Computed values

Task: estimate the r²SCAN+SOC result for a neutral Ag vacancy (next to 6 Ag and 6 Cu) in AlCu2Ag2 [P3m1] (pure-element reservoirs, 40-atom supercell) (remark: doubtful: it includes the strain energy of another functional's geometry).
Answer: formation energy 1.0 eV

Q: What does WC give for a neutral B interstitial defect in SnAlCu14 [Amm2] (pure-element reservoirs, 48-atom supercell) (remark: doubtful: it includes the strain energy of another functional's geometry)?
A: The formation energy is 1.6 eV.